{"compound": "fluorite calcium difluoride", "system": "O_F-V_F, charge -1, C2v symmetry", "method": "HSE06 at r2SCAN's lattice", "mean O–Ca distance (defect O to 4 Ca neighbours) [Å]": 2.217}